Calculations on a neutral vacancy on the N sublattice (site 2 of 3) in Mg3MoN4 (C2/m, monoclinic) (48-site supercell, all Δμ = 0 relative to the elemental phases) with DFT (r2SCAN) yield a formation energy E_f of 3.32 eV.